First-principles data

lithium diffusion (charge q = +1) via the Si⁰–Si²⁺–O pathway at the +1.0% strained SiO2/Si(001) interface (model B, entry 33, d(Si–Si) = 2.37 Å, ∠Si–O–Si = 143°) was studied in PET-MAD (a learned potential), where its defect formation energy relative to the atom in c-Si and an equally charged host equals -0.128 eV and its ΔE of the hop equals -1.42 eV.